Simulation summary

ZnTa2O6 (Imm2); N12 (remark: doubtful: it includes the strain energy of another functional's geometry); formation energy -2.5 eV per atom
Cl4 In2 K1 Tl1 (P2/m, no. 10), on the lattice of RbTlIn2Cl4; evGW0@r²SCAN; calculated band gap 3.8 eV